First-principles data

| formula | symmetry | case | theory | remark | result |
|---|---|---|---|---|---|
| tetragonal Ti5SnSi2 | #140 | - | MS1 | - | calculated band gap 0.00 eV |
| rhombohedral LiBiSi2O6 | #146 | - | PBEsol | - | mean electron effective mass 0.32 electron masses |
| elpasolite Cs2KGaF6 | - | - | r²SCAN | - | calculated band gap 7.31 eV |
| Ca2MnO3 | Immm | +2.4% uniaxial strain along [010] | r²SCAN | - | volume 13.0 Å³ per atom |
| hexagonal CaAs | #189 | - | PET-MAD-S 1.6 (machine-learned potential) | - | formation energy -1.27 eV per atom |
| monoclinic C6H6N2OS2 | #4 | - | r2SCAN+D3(BJ) | - | hole mass (harmonic mean over directions) 4.265 m_e |
| monoclinic BaSrAl2F10 | #5 | - | PET-MAD-S 1.6 (machine-learned potential) | - | shear modulus (Hill average) 25.27 GPa; Young's modulus (Hill average) 53.85 GPa; Poisson's ratio (Hill average) 0.066; longitudinal speed of sound in a polycrystal 3.792 km/s; transverse speed of sound in a polycrystal 2.586 km/s; elastic Debye temperature 342.4 K |
| NiCu4Al2 | I4mm | - | MACE-MPA-0 (machine-learned potential) | - | elastic constant C11 112.5 GPa; elastic constant C12 140.5 GPa; elastic constant C13 109.6 GPa; elastic constant C33 187.0 GPa; elastic constant C44 80.03 GPa |
| CuRuAl2 | P4/mmm | - | MS-PBEl | doubtful: it includes the strain energy of another functional's geometry | formation energy -0.52 eV per atom |
| YAgSeTe | R-3m | - | HSE06 | - | calculated smallest direct gap 2.650 eV |
| trigonal BAl2P2As | #156 | - | HSE06 | - | volume 18.2 Å³ per atom |
| rhombohedral Rh2CoPtAl4 | #166 | under biaxial strain of +2% in the (0001) plane, other dimensions fixed | LDA | - | net magnetic moment 0.10 μB per atom |
| GeHfS2Te2 | P-3m1 | - | r2SCAN+rVV10 | - | formation energy -0.56 eV per atom |
| CaMnSb2 | P4/nmm | +3% biaxial strain in the (001) plane, other dimensions held | Hartree-Fock | - | net magnetic moment 0.00 μB per atom |
| Sb2S3 | - | nanosheet, uniaxial ε = -1.6% along the shortest lattice translation | HSE06@PBE | - | ionization potential 5.84 eV |
| Ga4AlBN6 | P3m1 | - | PET-OMat-S (machine-learned potential) | doubtful: the cell is unstable against strain in DFT | elastic constant C11 228.6 GPa; elastic constant C12 229.2 GPa; elastic constant C13 80.62 GPa; elastic constant C33 446.1 GPa; elastic constant C44 90.72 GPa |
| rutile TaO2 | - | under biaxial strain of -3.6% in the (110) plane, other dimensions fixed | PBEsol | - | density of states within about 0.2 eV of the Fermi level 0.346 states/eV per atom; energy relative to the unstrained cell 73.99 meV/atom; mean in-plane stress, positive in tension -30.63 GPa |
| tetragonal SnSiAs2 | #122 | - | LAK | doubtful: it relaxed to a cell whose proportions differ from the given one's by over 8% | volume 26.8 Å³ per atom |
| trigonal CdHfF6 | #147 | - | BEEF-vdW | - | mean electron effective mass 1.30 electron masses |
| orthorhombic TaSe5 | #63 | +1% equibiaxial strain in (100) | rVV10 | - | density of states within about 0.4 eV of the Fermi level 0.399 states/eV per atom; energy relative to the unstrained cell 0.931 meV/atom; mean in-plane stress, positive in tension 0.578 GPa |
| monoclinic Al3In2N2Sb3 | #8 | - | r²SCAN | - | volume 22.5 Å³ per atom |
| Pb2Zn2S3Te | Amm2 | at 2 GPa | vdW-DF-cx | - | volume 26.3 Å³ per atom |
| cubic GeF4 | #217 | at a pressure of 1 GPa | mBJ | - | median energy of the optical transitions 17.63 eV |
| tetragonal Ca2ZrO4 | #139 | - | r²SCAN | doubtful | mean electron effective mass 0.55 electron masses |